| Formula | Space group | Case | Method | Remark | Result |
|---|---|---|---|---|---|
| an isolated pair of neutral Ne and Rb atoms | - | lowest electronic state found, relative to the separate atoms | scalar-relativistic LDA | not checked against measurements | interaction energy (1.8 Å apart) 3.238 eV; interaction energy (2 Å apart) 1.374 eV; interaction energy (2.2 Å apart) 0.550 eV; interaction energy (2.4 Å apart) 0.203 eV; interaction energy (2.6 Å apart) 0.063 eV; interaction energy (2.8 Å apart) 0.010 eV |
| isolated system of one neutral chromium atom and one neutral tin atom | - | lowest-energy spin-unrestricted solution found | scalar-relativistic r2SCAN | - | expectation value of S² (0.3 Å apart) 2.19; expectation value of S² (0.35 Å apart) 0.00; expectation value of S² (0.4 Å apart) 0.00; expectation value of S² (0.45 Å apart) 0.75; expectation value of S² (0.5 Å apart) 0.00; expectation value of S² (0.6 Å apart) 0.00 |
| reaction [Zr(OH)2(H2O)6]²⁺ + C2H5NO2 ⇌ [Zr(C2H5NO2)(OH)2(H2O)4]²⁺ + 2 H2O in aqueous solution | - | ligand, in any protonation state: glycinate | PBE0-D3(BJ)/SMD//B3LYP-D4 with 12 explicit outer waters | not checked against measurements, and ωB97M-V/SMD's mean absolute error on binding constants is 1.8 log units | log10 of the equilibrium constant at 25 °C 1.2 |
| Cl⁻ production by DEA to gas-phase HfCl3 with HfCl2 as the neutral fragment | - | - | CCSD(T)//ωB97X-D3(BJ) | not checked against measurements; spin-contaminated | thermochemical threshold energy at 0 K 1.57 eV |
| Ti-decorated Σ9 (114)[1-10] symmetric tilt grain boundary in bcc Mo | - | Mo-site substitution, solute areal density 1.19 nm⁻² | LAK + Landauer transport | the same calculation in r2SCAN missed its lab check on pure metals' clean boundaries; may not be converged | specific resistance added to the clean boundary's -0.021 fΩ m²; specific resistance 0.938 fΩ m²; mean electron reflection probability 52.6 %; Landauer conductance per area 0.5610 ×10¹⁵ S/m² |
| 5-atom copper cluster on the (111) surface of aluminum | - | no reaction with the surface | r2SCAN+rVV10 | this method missed its lab check | energy of the heaped or upright form less the flat-lying form 0.86 eV |
| diamond cubic Si | Fd-3m | C on Si's site next to In on Si's site, in its lowest form at each charge | r2SCAN meta-GGA | - | relaxation volume (charge -1, Fermi level at the valence band top) -12.6 Å³; relaxation volume (charge -1, Fermi level at the conduction band bottom) -9.8 Å³; slope of the formation energy with tensile biaxial strain in the (001) plane (charge -1, Fermi level at the valence band top) 96 meV/%; slope of the formation energy with tensile strain under uniaxial stress along [110] (charge -1, Fermi level at the valence band top, minimum over orientations) 36 meV/%; slope of the formation energy with tensile strain under uniaxial stress along [110] (charge -1, Fermi level at the valence band top, maximum over orientations) 54 meV/% |
| rutile TiO2 with 2 Sc for Ti and 2 interstitial Li in 8 formula units | - | lowest arrangement found, stress-free, space group C2, the ideal rutile cell's axes a ≤ b | DFT (PBEsol) | the same calculation in PBEsol on the r2SCAN+rVV10 structure missed its lab check | optical permittivity along a 5.63; optical permittivity along b 5.76; optical permittivity along c 6.54 |